Simulation summary

EuRhSi3 (space group I4mm), V_Si[0] defect (5-fold site), 25-atom cell / HSE12 / average DOS within approximately ±0.4 eV of the Fermi level: 0.332 states/eV per atom / spin polarization ratio near the Fermi energy: 7.16 % / net spin magnetic moment per cell: 34.7 μB / maximum atom-resolved spin moment: 6.895 μB
BaPdZnAl (space group R3m), (11-20) facet, 8.7 Å film / r2SCAN+SOC / E_vac − EF: 2.60 eV
dittmarite-type KH2MnPO5, (100) facet, 5.7 Å film / LDA+U (remark: not the ground state) / E_vac − E_VBM: 5.19 eV
chalcopyrite zinc germanium arsenide (space group I-42d), Ga_Ge defect, 1 in 10 / PBEsol (remark: doubtful) / substitution energy: -0.26 eV
Sc2Hf2Co3 (space group R-3m), (0001) facet, 14.0 Å film / HSE06 / average DOS within approximately ±0.2 eV of the Fermi level: 0.291 states/eV per atom
Y2NiF8 (space group C2/m), (110) surface, 5.5 Å film / HSE06 / EA: 1.66 eV
Na2ScSbSe4 (space group P2/m), Sn substituting for Sb, 1 in 4 / r2SCAN+D3(BJ) (remark: doubtful: it includes the strain energy of another functional's geometry) / substitution energy: -0.18 eV
Si5C (space group P2/m), neutral Si vacancy (site 3 of 5), 24-atom cell, Si-rich / r²SCAN / formation energy E_f: 1.45 eV
LaLuSc2O6 (space group Imm2), Hf_Sc defect, 1 in 6 / r²SCAN / lattice parameter a: 5.747 Å / cell parameter along the b axis: 8.027 Å / cell length c: 5.591 Å / average distance from the impurity site to the 6 nearest atoms: 2.082 Å / relative change in volume per atom: 0.918 %
ordered Ta0.75Nb0.25Zn3 (space group P-6m2) / SevenNet-l3i5 (machine-learned potential) / cell volume per atom: 15.9 Å³/atom
sodium azide (space group R-3m), (10-10) facet, 8.4 Å film / HSE06 / EA: 2.03 eV
LaRhSi (space group P213), Ge_Si defect, 1 in 8 / HSEsol / average DOS within approximately ±0.4 eV of the Fermi level: 0.312 states/eV per atom
LaYBi (space group P4/nmm), (100) surface, 4.6 Å film / PBEsol / theoretical band gap Eg: 0.00 eV
ordered Hf0.5Ti0.5Si2 (space group Pmma), (110) facet, 7.6 Å film / N12 / E_vac − EF: 3.98 eV
Rb2PoCl6 (space group I4/m), (101) facet, 11.9 Å film / HSEsol / theoretical direct gap Eg,dir: 4.431 eV
TiIn (space group Pmma), (110) surface, 10.2 Å film / r²SCAN / E_vac − EF: 3.97 eV